a CuSn4AuBi4(100) slab (C2) (9.9 Å film) was studied in PET-OMAD-S (machine-learned potential), where its E_surf equals 0.44 J/m^2.
Within PET-MAD-S 1.6 (machine-learned potential), an AgInTe2(110) slab (I-42d) (6.7 Å film) is found to have an E_surf of 0.28 J/m^2.